{"compound": "a-InGaZnO4 (cooling rate 270 K/ps)", "system": "O atom (bonded to 1 In, 1 Ga and 2 Zn; 3.48 Å from the defect) at interstitial H (charge -1; as H on metal; nearest metals Zn at 1.7 Å, In at 2.0 Å, Zn at 2.1 Å, Ga at 2.7 Å and Ga at 3.4 Å)", "method": "LAK on r2SCAN geometries", "remark": "such values missed their lab check; a learned potential made the glass; usually not the lowest form at this charge", "¹⁷O quadrupole coupling constant (C_Q) [MHz]": -2.15}